crystal; space group; functional; remark; result
tetragonal HgBeC4N4S4; No. 82; DD-r2SCANH; -; calculated band gap 4.9 eV
Hf2N2S; Immm; DFT (PBEsol); without LO-TO splitting; highest-frequency Γ mode without LO–TO splitting 678 cm-1